compound; space group; case; theory; ionization potential [eV]; measured
Rb2BrClF8 (1 0 0); Immm, no. 71; -; r2SCAN; 7.00; -
KNa2Sb; Fm-3m; (111) surface; r²SCAN+rVV10; 2.17; -
bismuthinite (Bi2S3); -; (1 0 0) surface plane; r2SCAN; 5.83; -
LaZr3N5 (1 1 0); C2/m, no. 12; -; r2SCAN; 4.37; -
Ca2PaN3 (1 1 1); Cmcm, no. 63; -; r2SCAN; 3.11; -
Gd3ZrO5N; Cmc21; (110) surface; r2SCAN; 4.15; -
Ba24IrO(BO2)(BO3)7P7; Cm; (010) surface; r2SCAN; 2.60; -
Sr3(SO4)F4 (0 2 1); Pmma, no. 51; -; r2SCAN; 6.33; -
LuAl3Te6; P-31c; (3-1-21) surface; r²SCAN+rVV10; 5.78; -
Sc2Mo3O12 (01-12); R-3c, no. 167; -; r2SCAN; 8.55; -
La2YTaO5Se2 (0 1 0); Cmcm, no. 63; -; r2SCAN; 6.42; -
ordered Cd0.5Zn0.5O (1 1 0); Pmc2_1, no. 26; -; r2SCAN; 5.59; -
Ga4As2O9; Cccm; (111) surface; r2SCAN; 6.46; -
Rb3BiS3 (1 0 0); P2_13, no. 198; -; r2SCAN; 4.12; -
Tl3AgI4 (0 1 1); Pmmn, no. 59; -; r²SCAN+rVV10; 5.90; -
Ag3Zn2TaO6 (0 1 0); C2/m, no. 12; -; r2SCAN; 5.14; -
CuTcO4 (11-20); P6_3mc, no. 186; -; r²SCAN+U+rVV10; 7.43; -
HgCdSeS (11-20); R3m, no. 160; -; r²SCAN+rVV10; 5.77; -
Ta2WSiTe6 (0 1 0); Pnma, no. 62; -; r²SCAN+rVV10; 4.66; -
wurtzite AlN; P63mc; (10-10) surface; r²SCAN+rVV10; 5.83; AlN (P63mc): ionisation energy = 9.5 eV (air-exposed epitaxial film, unchanged after sputter and anneal, synchrotron ARUPS)
Th7ZrN8H8 (1 1 0); F-43m, no. 216; -; r2SCAN; 3.76; -
HgScAlSiO6 (1 0 0); C2, no. 5; -; r2SCAN; 6.68; -
LiCu3AlSbO6 (1 0 0); C2, no. 5; -; r2SCAN; 4.89; -
ZnInAsTe (0 1 0); Cc, no. 9; -; r²SCAN+rVV10; 5.23; -
KAc2SbTe2 (0001); P-3m1, no. 164; -; r²SCAN+rVV10; 2.49; -
CaAl2Te4 (0001); R-3m, no. 166; -; r²SCAN+rVV10; 4.58; -
cubic double perovskite Ba2CaMoO6 (1 1 0); -; -; r2SCAN; 5.11; -
AlOBr (0 1 0); Pca2_1, no. 29; -; r²SCAN+rVV10; 7.18; -
NaSi2N3; Imm2; (010) surface; r²SCAN+rVV10; 4.62; -
InPO4 (1 1 0); Pnma, no. 62; -; r2SCAN; 7.54; -
YBO3 (10-14); R-3c, no. 167; -; r²SCAN+rVV10; 6.11; -
K2C2O4·H2O (1 0 1); C2/c, no. 15; -; r2SCAN; 5.74; -